First-principles data

Task: estimate the r²SCAN+rVV10 result for TiSnCl6 (space group R-3).
Answer: G 14 GPa and Young's modulus E 36 GPa